DFT results

NiP3O9 [Pbcm] was studied in r²SCAN+U, where its mean Bader charge (Ni) equals 1.64 e, its mean Bader charge (P) equals 3.89 e and its mean Bader charge (O) equals -1.48 e.